DFT results

Crystal & Space group & Case & Functional & Remark & Result \\
\hline
As$_{3}$Cu$_{2}$OU$_{2}$ & P4/nmm, No. 129 & point defect Si$_\text{As}$ (site 3 of 3), 8.33% Si doping & SOGGA & - & DOS within ~0.4 eV of E$_{F}$ 1.337 states/eV per atom; spin polarisation of the electronic states near the Fermi level 79.37 %; total spin moment per cell 15.5 Bohr magnetons; largest single-site spin moment (m$_{max}$) 2.093 Bohr magnetons \\
Au$_{3}$Pd & Pmm2, No. 25 & point defect V$_\text{Pd}^{0}$, 32-atom host supercell, Au-rich regime & MACE-MPA-0 (machine-learned potential) & - & E$_{f}$ 0.69 eV \\
Fr$_{2}$O$_{4}$TaTl & Imm2, No. 44 & point defect V$_\text{Tl}^{0}$, 32-site supercell, all Δμ = 0 relative to the elemental phases & r2SCAN & - & E$_{f}$ 1.93 eV \\
Al$_{2}$As$_{3}$B$_{3}$Sb$_{2}$ & Imm2, No. 44 & - & PET-MAD-S 1.6 (machine-learned potential) & - & formation energy 0.08 eV per atom \\
Ba$_{3}$O$_{9}$Ti$_{2}$Zr & Amm2, No. 38 & point defect Zr$_\text{i}^{0}$, 30-site supercell, all Δμ = 0 relative to the elemental phases & LDA & doubtful: it includes the strain energy of another functional's geometry & E$_{f}$ 4.60 eV \\
(010)-oriented O$_{2}$Sc surface & C2/m, No. 12 & slab thickness = 5.0 Å & PBEsol & - & ionization potential (IP) 4.34 eV \\
(10$\bar{1}$1)-oriented Ac$_{2}$S$_{2}$Te surface & P$\bar{3}$m1, No. 164 & slab thickness = 11.1 Å & r2SCAN+SOC & - & ionization potential (IP) 2.81 eV \\
CoNiGe & - & (10-10) film, about 11 Å thick (on the ordered crystal's own axes), with Pt for the outermost Co & PBEsol & - & DOS within ~0.2 eV of E$_{F}$ 0.906 states/eV per atom; spin polarisation of the electronic states near the Fermi level -9.65 %; largest single-site spin moment (m$_{max}$) 0.487 Bohr magnetons \\
TiTa2Mo6 & P-31m & (11-20) surface, 7.7 Å film & r2SCAN+SOC & doubtful: it includes the strain energy of another functional's geometry & γ$_{surf}$ 3.10 J m⁻² \\
Mg3Pt2PdGa3 & P-62m & (10-10) surface, 6.0 Å film & r2SCAN & doubtful & vacuum work function 3.88 eV \\
TiNb3CN3 & R3m & - & SevenNet-0 (machine-learned potential) & - & arithmetic mean of the Voigt and Reuss shear moduli 87.17 GPa; Hill Young's modulus E$_{H}$ 237.2 GPa; C$_{11}$ 412.8 GPa; C$_{12}$ 223.0 GPa; C$_{13}$ 238.3 GPa; C$_{33}$ 340.5 GPa \\
AlBNb$_{4}$ & P4/mcc, No. 124 & - & PBEsol & - & DOS within ~0.4 eV of E$_{F}$ 0.572 states/eV per atom; arithmetic mean of the Voigt and Reuss shear moduli 106.1 GPa; Hill Young's modulus E$_{H}$ 268.9 GPa; C$_{11}$ 285.0 GPa; C$_{12}$ 156.2 GPa; C$_{13}$ 130.3 GPa \\
(010)-oriented SSe$_{2}$Zn$_{3}$ surface & Cc, No. 9 & slab thickness = 11.8 Å & HSE06 & - & ionization potential (IP) 6.40 eV \\
CoFe$_{7}$SnTa$_{3}$ & R3m, No. 160 & - & PBEsol & - & magnetization M 0.89 μB/atom \\
ScZr2Au6 & C2/m & (100) surface, 4.3 Å film & PBEsol & - & calculated energy gap 0.00 eV \\
(101)-oriented GeZr$_{2}$ surface & I4/mcm, No. 140 & slab thickness = 10.4 Å & r2SCAN & - & γ$_{surf}$ 1.94 J m⁻² \\